Calculated properties

When an O atom (bonded to 1 In, 1 Ga and 2 Zn at 1.92 to 2.15 Å) in amorphous In-Ga-Zn oxide (In:Ga:Zn = 5:1:6) (defect-free, quenched sample 6) is calculated with r2SCAN with semicore states (remark: such values missed their lab check; a learned potential made the glass), the ¹⁷O QCC (C_Q) is -2.15 MHz.
We ran r2SCAN ΔSCF on an oxygen interstitial paired with a hafnium-for-gallium substitution (O_i–Hf_Ga) in monoclinic Ga2O3 (charge -1, on the Ga site with 6 O at 1.94 to 2.07 Å, atom: Hf with 7 O at 2.04 to 2.31 Å, part of the defect) (remark: such values missed their lab check, which had only other elements; the frozen core may make Hf's shifts 10 to 20% too large) and found that its ΔEB(Hf 4f) relative to Hf_Ga (q = +1) is -1.55 eV, its initial-state component of the Hf 4f XPS chemical shift, referenced to hafnium substituting for gallium in the +1 charge state is -1.47 eV and its final-state relaxation contribution to the Hf 4f BE shift (reference: Hf on the Ga sublattice at charge +1) is -0.08 eV.
When the reaction O-H* + Nb(NtBu)(NEt2)3 → O-Nb(NtBu)(NEt2)2* + HNEt2 (first ligand exchange) on α-cristobalite SiO2(101) at a hydroxyl coverage of 4.9 nm⁻² (one OH per silanol Si) (simulation box cross-sectional area: 1.63 nm2) is calculated with HSE06-D3(BJ)//r2SCAN+rVV10 (remark: r2SCAN+rVV10 missed its lab check on barriers; no saddle was found; the barrier from the intact adsorbed state is unknown), the overall energy barrier including desorption (largest rise from any state to a subsequent one) is 0.29 eV.
When the protolytic elimination of HCl from SiCl4 + CH3C(O)OH to form SiCl3OC(CH3)(O) in the gas phase is calculated with transition-state theory with Eckart tunneling on ωB97M-V//ωB97X-D3(BJ) (remark: this method missed its lab check on rates; part of the path wasn't followed, so the barrier may be higher), the common logarithm of the high-pressure limiting rate coefficient in cm³ molecule⁻¹ s⁻¹ at 100 °C is -23.3, the common logarithm of the high-pressure limiting rate coefficient in cm³ molecule⁻¹ s⁻¹ at 200 °C is -21.5, the common logarithm of the high-pressure limiting rate coefficient in cm³ molecule⁻¹ s⁻¹ at 300 °C is -20.3 and the common logarithm of the high-pressure limiting rate coefficient in cm³ molecule⁻¹ s⁻¹ at 400 °C is -19.5.